Computed values

1. BiMgF5 (space group C2/c, monoclinic): r2SCAN shifted to the HSE06 gap static refractive index n(0) 1.58, high-frequency dielectric constant 2.48, refractive index n (λ = 589 nm) 1.59, optical birefringence (λ → ∞) 0.006, optical anisotropy Δn (589 nm) 0.007, ν_d 46
2. SrSnBi2 (space group P4/mmm): r2SCAN+rVV10 unscreened Drude plasma energy 6.88 eV, smallest principal Drude plasma energy ħω_p 6.08 eV, lowest plasmon energy ħω_pl 12.53 eV, localized surface plasmon resonance quality factor −ε_1/ε_2 at 633 nm 1.3, solar absorptance of an opaque sample 21 %, visible light transmission (VLT) through a 10 nm film 25 %
3. Na3Mn2O6 (space group C2, monoclinic): HSE06 calculated direct gap E_g^dir 0.43 eV
4. SrAlON (space group Pca21): r2SCAN Al quadrupolar coupling magnitude 6.79 MHz, max. NQR freq. (Al) 1.88 MHz, V_zz(O) 1.47 ×10²¹ V/m², asymmetry parameter of the electric field gradient at O 0.55, O quadrupolar coupling magnitude 0.910 MHz, max. NQR freq. (O) 0.259 MHz